First-principles data

transition-state theory on optB88-vdW//r2SCAN+rVV10 predicts that tetrakis(dimethylamido)hafnium adsorbed on a full inhibitor layer of aniline (bound by aniline → C6H6N* + ½ H2; 3.7 per nm²) on bare (110) face of copper (supercell area 1.08 nm², p_gas = 10 Pa) (remark: not checked against measurements; with estimated vibrations) has a log10(equilibrium coverage) of the molecularly adsorbed species at 250 °C, as a fraction of sites and with reactions neglected of -6.3. transition-state theory on rev-vdW-DF2//r2SCAN+rVV10 predicts that HfCl4 adsorbed on a full inhibitor layer of octylphosphonic acid (bound by OctPO3H2 → PC8H18O3* + ½ H2; 5.7 per nm²), less one molecule per cell, on bare (0001) face of ruthenium (supercell area 1.57 nm², p_gas = 10 Pa) (remark: not checked against measurements; the adsorbed precursor has a lower state, perhaps behind a barrier; the reference layer relaxed to a lower form; with estimated vibrations) has a log10(equilibrium coverage) of the molecularly adsorbed species at 250 °C, as a fraction of sites and with reactions neglected of -7.7. transition-state theory on rev-vdW-DF2//r2SCAN+rVV10 predicts that H2 adsorbed on TiN(111) with a full O overlayer on the next-layer N sites, a third of it H-terminated, carrying O-MoOCl3* from MoOCl4 + O-H* → O-MoOCl3* + HCl (supercell area 0.93 nm², p_gas = 10 Pa) (remark: not checked against measurements; the precursor's own reaction is doubtful) has a log10(equilibrium coverage) of the molecularly adsorbed species at 250 °C, as a fraction of sites and with reactions neglected of -7.6. transition-state theory on r2SCAN+rVV10 gives MoO2Cl2 adsorbed on a full inhibitor layer of (dimethylamino)dimethyl(3,3,3-trifluoropropyl)silane (bound by SiMe2(C2H4CF3)(NMe2) + H* → SiC5H10F3* + C2H7N; 2.1 per nm²) on amorphous SiO2 with 4.1 OH per nm² (1.45 nm² cell, gas at 10 Pa) (remark: not checked against measurements; one patch of a glass that a learned potential made; the slab has a lower form; with estimated vibrations) a log10(equilibrium coverage) of the molecularly adsorbed species at 400 °C, as a fraction of sites and with reactions neglected of -9.2. transition-state theory on ωB97M-V//r2SCAN+rVV10 predicts that H2 adsorbed on amorphous MoO3 with 4.1 OH per nm² (a model of molybdenum's native oxide), carrying the product of MoOCl4 → MoOCl3* + Cl* (supercell area 1.46 nm², p_gas = 10 Pa) (remark: not checked against measurements; one patch of a glass that a learned potential made; the precursor's own reaction is doubtful) has a log10(equilibrium coverage) of the molecularly adsorbed species at 250 °C, as a fraction of sites and with reactions neglected of -6.6. transition-state theory on r2SCAN+rVV10 gives tetrakis(dimethylamido)hafnium adsorbed on a full inhibitor layer of p-toluidine (bound by toluidine + OH* → C7H8N* + H2O; 4.2 per nm²), less one molecule per cell, on amorphous HfO2 with 6.7 OH per nm² (1.19 nm² cell, gas at 10 Pa) (remark: not checked against measurements; one patch of a glass that a learned potential made; with estimated vibrations) a log10(equilibrium coverage) of the molecularly adsorbed species at 250 °C, as a fraction of sites and with reactions neglected of -7.0. transition-state theory on ωB97M-V//r2SCAN+rVV10 gives H2 adsorbed on a full inhibitor layer of ethanol (bound by EtOH + OH* → C2H5O* + H2O; 4.7 per nm²) on amorphous Ta2O5 with 4.7 OH per 100 Å² of surface (supercell area 1.27 nm², p_gas = 10 Pa) (remark: r2SCAN+rVV10 missed its lab check on layers' densities and losses; one patch of a glass that a learned potential made; the slab has a lower form) a log10(equilibrium coverage) of the molecularly adsorbed species at 250 °C, as a fraction of sites and with reactions neglected of -7.3. transition-state theory on rev-vdW-DF2//r2SCAN+rVV10 predicts that trichloro(cyclopentadienyl)hafnium adsorbed on a full inhibitor layer of aniline (bound by aniline → C6H6N* + ½ H2; 2.7 per nm²) on bare W(110) (1.48 nm² cell, gas at 10 Pa) (remark: not checked against measurements; with estimated vibrations) has a log10(equilibrium coverage) of the molecularly adsorbed species at 250 °C, as a fraction of sites and with reactions neglected of -8.4. transition-state theory on optB88-vdW//r2SCAN+rVV10 gives MoCl5 adsorbed on a full inhibitor layer of aniline (bound by aniline + OH* → C6H6N* + H2O; 4.9 per nm²) on hydroxylated (0001) face of hexagonal wurtzite ZnO with OH in bridging positions at 5.6 groups per nm² (supercell area 1.44 nm², p_gas = 10 Pa) (remark: not checked against measurements; the adsorbed precursor is ionized, so this holds only at about one per cell; the polar slab has an unscreened field; with estimated vibrations) a log10(equilibrium coverage) of the molecularly adsorbed species at 400 °C, as a fraction of sites and with reactions neglected of -5.8. transition-state theory on rev-vdW-DF2//r2SCAN+rVV10 gives Si3H8 adsorbed on Si(100) (2×1) reconstructed surface with every dimer atom capped by one Cl (supercell area 1.18 nm², p_gas = 10 Pa) (remark: not checked against measurements) a log10(equilibrium coverage) of the molecularly adsorbed species at 250 °C, as a fraction of sites and with reactions neglected of -9.7. transition-state theory on rev-vdW-DF2//r2SCAN+rVV10 predicts that MoCl5 adsorbed on β-Si3N4(0001) with 6.0 Si-H and 6.0 NH per nm² (1.50 nm² cell, gas at 10 Pa) (remark: not checked against measurements; includes a rearrangement of the surface; the adsorbed molecule has a nearly broken bond) has a log10(equilibrium coverage) of the molecularly adsorbed species at 250 °C, as a fraction of sites and with reactions neglected of -11.3. transition-state theory on r2SCAN+rVV10 gives bis(ethylbenzene)molybdenum adsorbed on clean amorphous Al2O3 (supercell area 1.11 nm², p_gas = 10 Pa) (remark: crowded by its periodic images; includes a rearrangement of the surface; one patch of a glass that a learned potential made) a log10(equilibrium coverage) of the molecularly adsorbed species at 250 °C, as a fraction of sites and with reactions neglected of -0.2. transition-state theory on ωB97M-V//r2SCAN+rVV10 predicts that MoF6 adsorbed on rutile SnO2(110) terminated by 4.7 terminal and 4.7 bridging OH groups per nm² (supercell area 1.29 nm², p_gas = 10 Pa) (remark: not checked against measurements; includes a surface proton's move; sensitive to the slab's thickness) has a log10(equilibrium coverage) of the molecularly adsorbed species at 250 °C, as a fraction of sites and with reactions neglected of -1.4. transition-state theory on rev-vdW-DF2//r2SCAN+rVV10 predicts that methoxo(methyl)bis(methylcyclopentadienyl)hafnium adsorbed on bare NiAl(110) (0.92 nm² cell, gas at 10 Pa) (remark: not checked against measurements) has a log10(equilibrium coverage) of the molecularly adsorbed species at 250 °C, as a fraction of sites and with reactions neglected of -6.6. transition-state theory on optB88-vdW//r2SCAN+rVV10 predicts that tetrakis(tert-butoxo)hafnium adsorbed on amorphous InGaZnO4 with 6.9 OH per 100 Å² of surface (supercell area 2.33 nm², p_gas = 10 Pa) (remark: not checked against measurements; includes a rearrangement of the surface; one patch of a glass that a learned potential made; the adsorbed molecule has a nearly broken bond; the slab has a lower form) has a log10(equilibrium coverage) of the molecularly adsorbed species at 250 °C, as a fraction of sites and with reactions neglected of 0.0. transition-state theory on optB88-vdW//r2SCAN+rVV10 gives bis(ethylcyclopentadienyl)ruthenium adsorbed on Ru(0001) surface covered by disordered RuO2 with 3.8 OH/nm² (Ru native-oxide model) (supercell area 1.57 nm², p_gas = 10 Pa) (remark: not checked against measurements; its electronic state is in doubt; one patch of a glass that a learned potential made) a log10(equilibrium coverage) of the molecularly adsorbed species at 250 °C, as a fraction of sites and with reactions neglected of -1.7.